Calculated properties

Formula  Case  Functional  Remark  Result
adsorbate-free GaAs(001)-β2(2×4)  reaction Al(CH3)3(g) → Al(CH3)2* + CH3* (dissociative adsorption) at the two atoms of one dimer (bare As and bare As), at a top dimer, A$_{cell}$ = 2.55 nm²  HSE06-D3(BJ)//r²SCAN+rVV10  not checked against measurements  energy of adsorption before reaction, with negative values for bound states -1.35 eV; energy of the product relative to the separated reactants -1.55 eV
otherwise clean AlAs(110)  reaction PH3(g) + CH3* → PH2* + CH4(g) (exchange with a surface group; the molecule's H atom bonds to the surface group's C atom, and the rest of the molecule stays on the surface) at a surface Al atom, a neighbouring As bears H, 1.36 nm² cell  RPBE//r²SCAN+rVV10  not checked against measurements  energy of adsorption before reaction, with negative values for bound states -0.48 eV; reaction energy ΔE, separated reactants → separated products -0.57 eV; energy of reaction from isolated reactants to adsorbed products, before any product desorbs -0.37 eV; desorption energy of the gas-phase product -0.20 eV
otherwise hydrogen-terminated Si(001) 2x1 surface  reaction GeCl4(g) → GeCl3* + Cl* (dissociative adsorption) at the two atoms of one dimer (bare Si and bare Si), 2.36 nm² supercell  HSE06-D3(BJ)//r²SCAN+rVV10  not checked against measurements  energy of adsorption before reaction, with negative values for bound states -0.58 eV; energy of the product relative to the separated reactants -3.53 eV
bare β-Si3N4(10-10)  etch step CHF3(g) → CHF2 (on 1 N) + F (on 1 Si), with the surface's N-Si parted (CHF3 breaking its C-F bond), 1.32 nm² cell  RPBE//r²SCAN+rVV10  not checked against measurements  energy change on adsorption of the intact reactant (negative if bound) -0.03 eV; E(product) − E(separated reactants) -3.67 eV
fluorinated β-Ga$_2$O$_3$(010) with 11.6 F/nm²  ligand transfer F* + AlCl2(CH3) → Cl* + AlFCl(CH3), which hands Cl to a top Ga atom (originally bonded to 3 F and 2 O), 1.37 nm² supercell  RPBE//r²SCAN+rVV10  not checked against measurements; the surface is metastable, as it has a lower form  energy of adsorption before the reaction step (negative if bound) -1.13 eV; overall reaction energy, separated reactants to separated products -0.44 eV; energy of reaction from the isolated reactants to the adsorbed products, without desorption -0.69 eV; desorption energy of the volatile product 0.25 eV
clean Ge(111)-2x2, adatom model  reaction Si2H6(g) → Si2H5* + H* (dissociative adsorption; Si2H5 goes to the Ge rest atom and H to the Ge adatom) at an adatom and the nearest rest atom (bare Ge and bare Ge), 1.66 nm² supercell  HSE06-D3(BJ)//r²SCAN+rVV10  not checked against measurements  energy of adsorption before reaction, with negative values for bound states -0.54 eV; energy of the product relative to the separated reactants -1.34 eV
α-quartz SiO2(0001) with 9.7 F per nm²  etch step (*O)2SiF2 + CF4(g) → (*O)SiF3 + *OCF3 (CF4 breaking the Si-O back bond), 1.44 nm² cell  rev-vdW-DF2//r²SCAN+rVV10  not checked against measurements  energy change on adsorption of the intact reactant (negative if bound) -0.15 eV; E(product) − E(separated reactants) 1.64 eV; E(product) − E(separated reactants) at the best site found 1.21 eV
(100)-(2×1) Si$_{0.5}$Ge$_{0.5}$ with one H on each dimer atom  etch step H2O2(g) → H2O (near the surface, with no covalent bond to it) + O (on its neighbour Si and the site's own Ge), with the surface's Si-Ge (the named bond) parted (the first reaction of H2O2 near the Ge-Si dimer bond of (*Ge)2(*SiH)GeH), 1.22 nm² supercell  rev-vdW-DF2//r²SCAN+rVV10  not checked against measurements; one random arrangement of the alloy  energy of adsorption before the reaction step (negative if bound) -0.22 eV; E(product) − E(separated reactants) -4.50 eV
AlN(10-10) surface terminated by one NH$_2$ per top-layer Al and one H per top-layer N  reaction N-AlMe2* + N2H4 → N-AlMe(NHNH2)* + CH4 (co-reactant's ligand exchange; following N-H* + AlMe3 → N-AlMe2* + CH4; the grafted Al is bonded to one N and one NH2 of the surface), 0.93 nm² supercell  HSE06-D3(BJ)//r²SCAN+rVV10  not checked against measurements  energy of adsorption before reaction, with negative values for bound states -0.52 eV; reaction energy ΔE, separated reactants → separated products -0.47 eV; overall reaction energy at the best site found, separated reactants to separated products -1.11 eV; energy of reaction from isolated reactants to adsorbed products, before any product desorbs -0.65 eV; desorption energy of the gas-phase product 0.19 eV
bare Ir(111)  reaction H2 → H* + H* (dissociative adsorption), 1.02 nm² cell  RPBE//r²SCAN+rVV10  not checked against measurements  energy of adsorption before reaction, with negative values for bound states 0.03 eV; energy of the product relative to the separated reactants -0.47 eV; E(product, best site found) − E(separated reactants) -0.60 eV
clean (110) surface of molybdenum  etch step HCl(g) → Cl (on 3 Mo) + H (on 3 Mo) (HCl breaking its H-Cl bond), 1.12 nm² supercell  rev-vdW-DF2//r²SCAN+rVV10  not checked against measurements  energy of adsorption before the reaction step (negative if bound) -0.36 eV; E(product) − E(separated reactants) -2.39 eV
bare anatase TiO2(101)  etch step ClF3(g) → ClF2 (on 1 O) + F (on 1 Ti) (ClF3 breaking its Cl-F bond), 1.16 nm² cell  rev-vdW-DF2//r²SCAN+rVV10  not checked against measurements  energy change on adsorption of the intact reactant (negative if bound) -1.14 eV; E(product) − E(separated reactants) -1.19 eV
hydroxylated wurtzite ZnO(0001) surface with a bridging OH density of 5.6 nm⁻²  reaction O-ZnEt* + O3 → O-Zn(CH2CH2-OOOH)* (oxidant's insertion; following O-H* + ZnEt2 → O-ZnEt* + C2H6; the grafted Zn is bonded to one O and one OH of the surface), 1.08 nm² supercell  HSE06-D3(BJ)//r²SCAN+rVV10  not checked against measurements; an electron probably moves on adsorption; its electronic state is in doubt; the polar slab has an unscreened field; the surface has already gained unpaired spins  energy of adsorption before reaction, with negative values for bound states -0.96 eV
amorphous HfO$_2$ (6.7 OH/nm²)  etch step *Hf + *OH + HF(g) → *Hf-F + H2O(g) (HF turning OH into H2O), 1.19 nm² supercell  ωB97M-V//r²SCAN+rVV10  not checked against measurements; one patch of a glass that a learned potential made  energy of adsorption before the reaction step (negative if bound) -0.81 eV; lowest reaction energy found among the sites, separated reactants to separated products -0.73 eV